Computed values

According to DFT-PBEsol, BaCoSiO4 in Cc, No. 9 has a calculated smallest valence-to-conduction band separation at the same k-point of 0.81 eV.

According to r2SCAN+U, Ba2Fe2O5 in I4/mmm has a calculated smallest valence-to-conduction band separation at the same k-point of 1.28 eV.

According to DFT-HSE06, RbKNaAs in F-43m, No. 216 has a calculated smallest valence-to-conduction band separation at the same k-point of 1.21 eV.

According to DFT-HSE06, Lu3GaO6 in R3, No. 146 has a calculated smallest valence-to-conduction band separation at the same k-point of 5.70 eV and a theoretical density of 9.13 g/cc.

At the DFT-r2SCAN level, Ba3PbHfO6 in R-3c, No. 167 shows a calculated smallest valence-to-conduction band separation at the same k-point of 2.18 eV.

At the DFT-r2SCAN level, Gd2MgSe4 in I-42d, No. 122 shows a calculated smallest valence-to-conduction band separation at the same k-point of 2.17 eV.

At the r2SCAN+rVV10 level, LiGdCuBr5 in I-4 shows a calculated smallest valence-to-conduction band separation at the same k-point of 1.71 eV.

At the DFT-r2SCAN level, Na2Sr2Ir2O9 in P321, No. 150 shows a calculated smallest valence-to-conduction band separation at the same k-point of 0.80 eV.

At the r2SCAN+U level, FeNbV2O8 in Imm2, No. 44 shows a calculated smallest valence-to-conduction band separation at the same k-point of 1.29 eV.

At the DFT-HSE06 level, Sb2OS2 in Pnma shows a calculated smallest valence-to-conduction band separation at the same k-point of 2.43 eV.

According to r2SCANh, MgFeF6 in P-1, No. 2 has a calculated smallest valence-to-conduction band separation at the same k-point of 1.75 eV and a theoretical density of 3.38 g/cc.

According to DFT-HSE06, BiAl4Se5 in Pmm2, No. 25 has a calculated smallest valence-to-conduction band separation at the same k-point of 2.12 eV.

At the DFT-HSE06 level, β-AuSe shows a calculated smallest valence-to-conduction band separation at the same k-point of 1.33 eV.

According to DFT-HSE06, TiTcS2Br2 in P-1, No. 2 has a calculated smallest valence-to-conduction band separation at the same k-point of 1.12 eV.

According to HSE06+D3, Hg3(AsO4)I in P21, No. 4 has a calculated smallest valence-to-conduction band separation at the same k-point of 2.38 eV, a theoretical density of 9.25 g/cc and a formation energy with respect to competing phases of 24 meV atom⁻¹.

According to HSEsol, MgBe4TeSe4 in P21 has a calculated smallest valence-to-conduction band separation at the same k-point of 3.95 eV, a calculated band gap with SOC of 3.46 eV, a theoretical density of 4.33 g/cc and a formation energy with respect to competing phases of 51 meV atom⁻¹.